Calculated properties

| crystal | space group | theory | DOS near E_F (about ±0.4 eV) [states/eV per atom] |
|---|---|---|---|
| In1 Pt1 Sr1 | #62 | r2SCAN | 0.497 |